Computed values

Task: estimate the r²SCAN shifted to the HSE06 gap result for BaSrBiSbO6 (P-1).
Answer: direct optical absorption onset E_onset at 1 μm⁻¹ 3.88 eV, calculated blueshift of the absorption onset from the bandgap 0.97 eV, direct optical absorption onset E_onset at 10 μm⁻¹ 3.99 eV, coefficient of direct absorption for 589 nm light 0.00 per μm and ideal solar cell efficiency for a 0.5 μm thick absorber with direct absorption only 0.1 %